{"compound": "potassium gold oxide (K3AuO)", "space_group": "Pm-3m, No. 221", "method": "DFT-r2SCAN", "energy of formation [eV per atom]": -0.82}
{"compound": "silver magnesium gallium selenide (AgMgGaSe3)", "space_group": "Cm, No. 8", "method": "DFT-r2SCAN", "calculated least direct gap [eV]": 0.79}